Computed values

We ran derived from AMSET without the carriers' screening of phonons (r2SCAN's bands fitted to HSE06's, with spin-orbit coupling), and from the phonons' Boltzmann equation (r2SCAN+rVV10) on PbCaSrSe3 (I4mm, No. 107) (temperature: 300) and found that its peak n-type ZT at 600 K with the lattice thermal conductivity scaled from 300 K is 0.3.

When GaInTe2 (R3m, No. 160) (temperature: 600, bands: hse06, carriers: electrons, doping: 19) is calculated with derived from AMSET without the carriers' screening of phonons (r2SCAN's bands fitted to HSE06's, with spin-orbit coupling), and from the phonons' Boltzmann equation (r2SCAN+rVV10), the peak n-type ZT at 600 K with the lattice thermal conductivity scaled from 300 K is 0.37.

We ran derived from AMSET without the carriers' screening of phonons (r2SCAN's bands fitted to HSE06's, with spin-orbit coupling), and from the phonons' Boltzmann equation (r2SCAN+D4) on 2H-tungsten(IV) telluride (temperature: 300) and found that its peak n-type ZT at 600 K with the lattice thermal conductivity scaled from 300 K is 0.79.

We ran derived from AMSET without the carriers' screening of phonons (r2SCAN's bands fitted to HSE06's, with spin-orbit coupling), and from the phonons' Boltzmann equation (r2SCAN) on thallium indium sulfide-III (P63/mmc, No. 194) (temperature: 300) and found that its peak n-type ZT at 600 K with the lattice thermal conductivity scaled from 300 K is 0.42.

We ran derived from AMSET without the carriers' screening of phonons (r2SCAN's bands fitted to HSE06's, with spin-orbit coupling), and from the phonons' Boltzmann equation (r2SCAN) on AlAg2BSe4 (I-4, No. 82) and found that its peak n-type ZT at 600 K with the lattice thermal conductivity scaled from 300 K is 0.53.

When HgAs2 (P41212) (temperature: 300) is calculated with derived from AMSET without the carriers' screening of phonons (r2SCAN's bands fitted to HSE06's, with spin-orbit coupling), and from the phonons' Boltzmann equation (r2SCAN), the peak n-type ZT at 600 K with the lattice thermal conductivity scaled from 300 K is 1.42.

We ran derived from AMSET without the carriers' screening of phonons (r2SCAN's bands fitted to HSE06's, with spin-orbit coupling), and from the phonons' Boltzmann equation (r2SCAN+rVV10) on palladous bromide (Pnma, No. 62) and found that its peak n-type ZT at 600 K with the lattice thermal conductivity scaled from 300 K is 0.9.

When K2AsP (P212121, No. 19) (temperature: 300) is calculated with derived from AMSET without the carriers' screening of phonons (r2SCAN's bands fitted to HSE06's, with spin-orbit coupling), and from the phonons' Boltzmann equation (r2SCAN), the peak n-type ZT at 600 K with the lattice thermal conductivity scaled from 300 K is 0.32.